Computed values

Calculations on MoBr4* → MoBr3* + Br* on Si-terminated tetragonal MoSi2(112) with 16.9 preadsorbed Si atoms/nm² (lateral cell area: 1.24 nm²) with harmonic transition-state theory on r2SCAN+rVV10//rev-vdW-DF2 (remark: the same calculation in rev-vdW-DF2 missed its lab check on clean surfaces' barriers; the surface itself rearranges; the layer rearranges into a lower form than its reference; an adsorbed state may be short-lived; the layer has a lower arrangement that the search missed; the saddle has no imaginary mode on a rigid slab; counts from the reactant's rearranged layer; may be too fast, as any rise to the separated fragments isn't counted) yield a log10 of the rate constant of the forward reaction in s⁻¹ at 200 °C of 10.8, a log10 of the rate constant of the forward reaction in s⁻¹ at 300 °C of 11.2 and a log10 of the rate constant of the forward reaction in s⁻¹ at 400 °C of 11.4.

With harmonic transition-state theory on r2SCAN+rVV10//rev-vdW-DF2, we obtain for the reaction Ir(EtCp)(cod)* + O* → Ir(cyclo[C(CHCH3)CHCHCHCH])(cod)* + OH* on Ir(211) precovered with 7.7 O per nm² (1.82 nm² cell, cod: 1,5-cyclooctadiene) (remark: the same calculation in rev-vdW-DF2 missed its lab check on clean surfaces' barriers; may be too fast, as any rise to the separated fragments isn't counted) a log10 of the forward rate constant in site⁻¹ s⁻¹ at 200 °C and unit coverages of 5.3, a log10 of the forward rate constant in site⁻¹ s⁻¹ at 300 °C and unit coverages of 6.7 and a log10 of the forward rate constant in site⁻¹ s⁻¹ at 400 °C and unit coverages of 7.7.

With harmonic transition-state theory on rev-vdW-DF2, we obtain for dissociation of adsorbed cyclo[CCHCHCHCHCH] into cyclo[CCCHCHCHCH]* and H* on Pt(111) (remark: this method missed its lab check on barriers) a log10 of the rate constant of the forward reaction in s⁻¹ at 200 °C of 6.6, a log10 of the rate constant of the forward reaction in s⁻¹ at 300 °C of 8.1, a log10 of the rate constant of the forward reaction in s⁻¹ at 400 °C of 9.1 and a log10 of the reverse reaction rate per site in s⁻¹ at unit coverages and 300 °C of 5.9.

With harmonic transition-state theory on rev-vdW-DF2, we obtain for RhCl(CO)2* → Rh(CO)2* + Cl* on Rh-precovered Al/Rh-terminated RhAl(110) (15.8 Rh/nm²) (lateral cell area: 1.01 nm²) (remark: this method missed its lab check on clean surfaces' barriers; the surface itself rearranges; may be too fast, as any rise to the separated fragments isn't counted) a log10 of the rate constant of the forward reaction in s⁻¹ at 200 °C of 12.2, a log10 of the rate constant of the forward reaction in s⁻¹ at 300 °C of 12.2 and a log10 of the rate constant of the forward reaction in s⁻¹ at 400 °C of 12.2.